DFT results

Mo((CH₃)₃CN)(ads) on Mo(321) was studied in rev-vdW-DF2 (remark: this method missed its lab check), where its formation energy (against Mo(s), CH4(g), NH3(g) and H2(g)) equals 1.25 eV. An H atom (neighbours Zn at 1.80 Å (which has 3 O), Ga at 1.83 Å (4 O), In at 2.27 Å (5 O); nearest O at 2.53 and 2.53 Å) at an O vacancy holding one H (charge +1; as H on metal; the missing O was bonded to 1 In, 1 Ga and 1 Zn; nearest metals Zn at 1.9 Å, Ga at 2.0 Å, In at 2.2 Å, Ga at 2.6 Å and Ga at 2.9 Å) in amorphous form of InGaZnO₄ was studied in HSE06 on r²SCAN geometries (remark: such values missed their lab check, which had only other elements; a learned potential made the glass), where its quadrupole coupling C_Q of ²H equals 0.043 MHz and its field-gradient asymmetry η equals 0.70. Within r²SCAN+rVV10//rev-vdW-DF2, CH3OH adsorbed on Si-terminated NiSi2(111) (remark: the same calculation in rev-vdW-DF2 missed its lab check) is found to have an adsorption energy (negative if bound) of -0.60 eV and a formation energy (against CH4(g), H2O(g) and H2(g)) of 0.68 eV. Within optB88-vdW//r²SCAN+rVV10, the reaction Ru(C6H6)(chd) → Ru(C6H6)* + chd (Ru(C6H6)(chd) = (benzene)(1,3-cyclohexadiene)ruthenium) on amorphous WO₃ surface bearing 4.1 OH groups per square nanometer, a model of the native oxide on W metal (slab cell with a surface area of 1.46 nm²) (remark: r2SCAN+rVV10 missed its lab check on barriers; a lower path may exist; from a constrained structure, not a true saddle; its electronic state is in doubt; may be too low, as electrons probably enter the slab's coarsely sampled conduction band; one patch of a glass that a learned potential made) is found to have an activation barrier (from the adsorbed state) of 1.55 eV and a transition-state energy (relative to the separated reactants) of 0.40 eV. Within ωB97M-V/SMD//B3LYP-D4 with no outer waters, the aqueous [Zn(C₄H₄NO₂)(H₂O)₅]⁺ ion (octahedral, singlet, ligand bound by 1 amide N; ligand, in any protonation state: succinimidate) is found to have an intrinsic atomic orbital charge on Zn of 1.55 e, an intrinsic atomic orbital charge on the succinimidate ligand of -0.68 e, a mean intrinsic atomic orbital charge per water ligand of 0.03 e and an intrinsic atomic orbital charge on the most positive H of 0.431 e. Interstitial Cr (Crᵢ) in anatase TiO₂ was studied in r²SCAN with HSE06 band edges (remark: a lower state may be missing; an unsure finite-size correction; such peaks were too low in GaN), where its emission peak if radiative (electron capture at charge +5) equals 1.56 eV. An O atom (in ClMoO2; bonded to Mo, and to Ga of the surface) of the adsorbed product of the step MoO2Cl2 → MoO2Cl* + Cl* on bare (101̄0) face of GaN (coverage = 1.01/nm2) was studied in r²SCAN ΔSCF on r²SCAN+rVV10 geometries (remark: its lab check passed, but had no case like this; the product may have lower forms; less sure, as electrons probably drifted into a level that the hole pulls down), where its core-level O 1s binding energy (from the vacuum level of the adsorbate-free surface, calibrated to one measured line) equals 535.65 eV. Within r²SCAN with HSE06 band edges, substitutional Co on the Ga site (CoGa) in zinc-blende GaP (chemical potentials referenced to the elemental phases) (remark: not checked against measurements) is found to have a formation energy with Fermi level in mid gap of 1.05 eV and a most stable charge with Fermi level in mid gap of -1 e. Within ωB97M(2)//PBE0-D3(BJ), the gas-phase reaction [CoBr2]2 → 2 CoBr2 (remark: not checked against measurements; a ground state's spin is unsure) is found to have a dissociation enthalpy at 298 K of 123.9 kJ/mol. Within CCSD(T)//ωB97X-D3(BJ), YCl₂(PH₃)⁺ formation from gas-phase YCl₃(PH₃) (e⁻ + YCl₃(PH₃) → YCl₂(PH₃)⁺ + Cl + 2e⁻) (remark: not checked against measurements) is found to have a thermochemical threshold energy at 0 K of 11.33 eV. Within DD-PBE0 on HSE06 geometries, C on Si's site next to interstitial O in β-Si3N4 (space group P63/m) (charge -1, spin 1/2, about C1 symmetry, nucleus: Si with 4 N at 1.71 to 1.75 Å, 1.71 Å from the atom with the most spin) (remark: this charge is never the stable one; the isotropic part lacks core polarization) is found to have an isotropic ²⁹Si hyperfine coupling a of 32.9 MHz and an axial ²⁹Si hyperfine coupling b (A∥ = a + 2b) of -0.80 MHz. perovskite SrTiO3 with 1 Mg for Sr in 4 formula units (stress-free, space group Pm) was studied in r²SCAN+rVV10 (remark: not checked against measurements), where its effective coordination number of Sr equals 9.6, its largest displacement of Sr from its ideal site equals 0.29 Å, its mean bond length of Ti equals 1.926 Å, its shortest bond of Ti equals 1.789 Å, its effective coordination number of Ti equals 5.2 and its largest displacement of Ti from its ideal site equals 0.27 Å.